the vanadium molybdenum oxide V₃MoO₆ [R3] was studied in DFT-HSE06, where its electronic dielectric constant equals 6.54, its refr. index equals 2.56, its birefringence equals 0.139, its reflectivity below the band gap equals 0.192 and its electronic part of the polarisability (αel) equals 16.4 Å³ per formula unit.
B₆As [R-3m] was studied in DFT-r2SCAN, where its isotropic average of the static dielectric tensor equals 7.8, its average polar phonon energy equals 47 meV and its ⟨ħω_ph⟩ equals 81 meV.
Na4IrO4 [I4/m] was studied in DFT-r2SCAN, where its root-mean-square displacement of Na along one axis at 0 K equals 0.063 Å, its root-mean-square displacement of Ir along one axis at 0 K equals 0.031 Å and its root-mean-square displacement of O along one axis at 0 K equals 0.059 Å.
CuAu-ordered AlCuS₂ was studied in DFT-r2SCAN, where its electronic dielectric constant equals 5.94, its lattice contribution to the permittivity ε_latt equals 2.07, its refr. index equals 2.44, its birefringence equals 0.077, its reflectivity below the band gap equals 0.175 and its electronic part of the polarisability (αel) equals 10.9 Å³ per formula unit. Experiment gives AlCuS2 (chalcopyrite, I-42d) a refractive index of 2.4.
Ca4ZnO5 [I4] was studied in DFT-r2SCAN, where its electronic dielectric constant equals 3.77, its lattice contribution to the permittivity ε_latt equals 18.0, its refr. index equals 1.94, its birefringence equals 0.011, its reflectivity below the band gap equals 0.103 and its electronic part of the polarisability (αel) equals 14.9 Å³ per formula unit.
C₄H₅LiO₂ [C2/c] was studied in r2SCAN+rVV10 and r2SCAN, where its αh equals 3.07, its hole-polaron binding energy Eb equals 181 meV, its polaronic hole mass equals 4.8 m_e and its averaged LO-phonon energy ELO equals 57 meV.
Cs4Cu3F10 [C2] was studied in r2SCAN and HSE06, where its largest thickness-shear coupling k² equals 0.3 %, its max. e31,f (clamped film) equals 0.08 C/m² and its highest piezoelectric harvester figure of merit equals 0.1 GPa.
the lanthanum iron phosphide LaFe₂P₂ [I4/mmm] was studied in DFT-r2SCAN, where its ZPE-induced relative change in equilibrium volume equals 0.54 % of volume, its V(300 K) equals 17.11 Å³ per atom, its crystal density (300 K) equals 6.07 g/cc, its B_static equals 93 GPa, its volumetric elastic modulus at 0 K equals 91 GPa and its volumetric elastic modulus at room temperature equals 89 GPa.
PbSb₂Te₄ [R-3m] was studied in r2SCAN+rVV10, where its maximum phonon frequency equals 166 cm⁻¹, its mean vibrational frequency equals 84 cm⁻¹, its Debye characteristic temperature from the first moment of the phonon spectrum equals 161 K, its maximum phonon gap equals 0 cm⁻¹, its zero-point energy equals 15.6 meV atom⁻¹ and its specific heat capacity at constant volume cV (T = 298 K) equals 0.179 kJ/(kg K).
SrCaAgBi intermetallic [F-43m] (at 300 K) was studied in r2SCAN+rVV10, where its 50% thermal conductivity accumulation frequency at 100 nm grain size equals 34 cm⁻¹ and its 90% thermal conductivity accumulation frequency at 100 nm grain size equals 115 cm⁻¹.
Zr₃GeN [Cmcm] was studied in DFT-r2SCAN, where its plasma energy ħω_p along a equals 4.4 eV, its plasma frequency along the b axis equals 2.2 eV and its plasma frequency ωp along c equals 2.7 eV.
Within DFT-r2SCAN, CuGe2P3 [Imm2] is found to have an αa (300 K) of 5.8 ×10⁻⁶ K⁻¹, a linear thermal expansion coefficient αb at room temperature of 7.0 ×10⁻⁶ K⁻¹ and an αc(300 K) of 8.4 ×10⁻⁶ K⁻¹. In the lab, CuGe2P3 (E1, F-43m) shows a linear thermal expansion coefficient of 8.21 10⁻⁶/K.
Within HSE06 with spin–orbit coupling, hole carriers in RbC₄N₅ [P2₁/c] (remark: The holes are so heavy that they may hop rather than move in bands, which the calculation assumes) is found to have a thermopower at 600 K for a doping level of 1e+18 cm⁻³ of 776 μV K⁻¹, a thermopower at 600 K for a doping level of 1e+19 cm⁻³ of 578 μV K⁻¹, a thermopower at 600 K for a doping level of 1e+20 cm⁻³ of 379 μV K⁻¹ and a thermopower at 600 K for a doping level of 1e+21 cm⁻³ of 178 μV K⁻¹.
Conduction electrons in bismuth aluminum oxide BiAlO₃ [Pcca] was studied in r2SCAN with spin–orbit coupling, where its thermopower at 600 K for a doping level of 1e+18 cm⁻³ equals -478 μV K⁻¹, its thermopower at 600 K for a doping level of 1e+19 cm⁻³ equals -283 μV K⁻¹ and its thermopower at 600 K for a doping level of 1e+20 cm⁻³ equals -114 μV K⁻¹.
Ta₂Pr₂O₇Cl₂ [C2/m] was studied in DFT-r2SCAN (remark: 4f levels left out), where its computed minimum direct band gap equals 3.72 eV, its computed energy gap including spin-orbit interaction equals 3.57 eV and its computed direct band gap with SOC equals 3.65 eV.
Within r2SCAN with spin–orbit coupling, conduction electrons in Sr₂PO₃N [Pnma] is found to have a thermopower at 600 K for a doping level of 1e+18 cm⁻³ of -494 μV K⁻¹, a thermopower at 600 K for a doping level of 1e+19 cm⁻³ of -299 μV K⁻¹ and a thermopower at 600 K for a doping level of 1e+20 cm⁻³ of -125 μV K⁻¹.